Computed values

Crystal & Case & Theory & d_min(Si_ads-N_surf) [Å] \\
\hline
SiH₄ on clean TiN(100) & adsorbed as the whole molecule, 0.86 per square nanometre & vdW-DF2 & 1.78 \\